r²SCAN gives CoRu15Ge8Si8 in P1, no. 1 (remark: doubtful: the moment doesn't fit the electron count, so bands are partly filled on this k-mesh) a largest spin moment on one atom of 1.343 μB.
r²SCAN predicts that Ti2TaVO8 in P1, no. 1 has a magnetic moment of 0.2 μB per atom.
HSE06@PBE predicts that a freestanding sheet of Sb2TeSe2 has a calculated band gap of 1.1 eV.
GGA-PBE gives Na5C3N6 in Im-3m a lattice constant a of 7.277 Å.
GGA-PBEsol predicts that a (100) slab of Al5As4Sb in I-4m2, no. 119 (4.1 Å thick) has a surface energy of 0.6 J/m².
vdW-DF gives the (010) surface of PdNiGe2 in P21/m (3.5 Å film) (remark: doubtful: it includes the strain energy of another functional's geometry) a surface energy of 0.7 J/m².
GGA-PBEsol predicts that Au2PdBi in P4/mmm, no. 123 has a calculated band gap of 0.0 eV.
r²SCAN predicts that PtNi3Al4 in R3, no. 146 has a density of states within about 0.4 eV of the Fermi level of 0.246 states/eV per atom.
DFT-LDA predicts that a neutral Nb-on-Ta antisite in Ag2TaNbO6 in R-3 (40-atom cell, from the pure elements) (remark: doubtful: it includes the strain energy of another functional's geometry) has a formation energy of 0.6 eV.
r²SCAN gives In5As3Sb2 in I-4m2, no. 119 a volume of 31 Å³ per atom.
rev-vdW-DF2 gives a sheet of TlF-I in P4/nmm (4 layers) (remark: doubtful) a height between the outermost atoms of 21.63 Å and a mean spacing of the layers of 6.157 Å.
GGA-PBE gives a (100) slab of D023 zirconium trialuminide in I4/mmm, no. 139 (6.0 Å thick) a density of states within about 0.2 eV of the Fermi level of 0.718 states/eV per atom.
HSEsol gives Cd3Se2Te in P3m1, no. 156 a calculated smallest direct gap of 0.875 eV.
r²SCAN gives an O atom occupying a C lattice site (O_{C}) (site 1 of 5) in Hf3Ta3BC5 in P1, no. 1 (1/15 substitution) a density of states within about 0.4 eV of the Fermi level of 0.241 states/eV per atom.
GGA-PBEsol predicts that a neutral P antisite on the As site (P_{As}) in In4P2AsSb in Pm, no. 6 (32-atom cell, chemical potentials of the pure elements) has a formation energy of 0.0 eV.
GGA-PBE predicts that Mo2PAs3 in Cm, no. 8 has a density of states within about 0.4 eV of the Fermi level of 0.345 states/eV per atom.
PW91 predicts that a (10-10) slab of Sc2AlN3 in P-3m1, no. 164 (5.4 Å thick) has an electron affinity of 3.1 eV.
DFT-LDA predicts that a sheet of δ-GaSe in P63mc (2 layers) has an electron effective mass of 0.13 electron masses.
GGA-PBE predicts that Zr2HfTiO8 in Immm, no. 71 has a calculated band gap of 2.6 eV.
vdW-DF-cx predicts that a freestanding sheet of germanium carbide (GeC) in Imm2, no. 44 (1-layer) (remark: doubtful: it includes the strain energy of another functional's geometry) has a formation energy of 0.8 eV per atom.
revTPSS predicts that GeSi2C2Sn in P3m1, no. 156 has a density of states within about 0.4 eV of the Fermi level of 0.128 states/eV per atom.
HSE06@PBE predicts that a (10-10) slab of alpha-gallium mononitride (11.2 Å thick) has a calculated smallest direct gap of 2.663 eV. Experiment gives bulk GaN (P63mc) a band gap of 3.36 eV (bulk).
r²SCAN gives face-centered cubic palladium (remark: doubtful) a density of states within about 0.4 eV of the Fermi level of 1.603 states/eV per atom.
optB86b-vdW gives SnGe6Si in P3m1 a density of states within about 0.4 eV of the Fermi level of 0.078 states/eV per atom.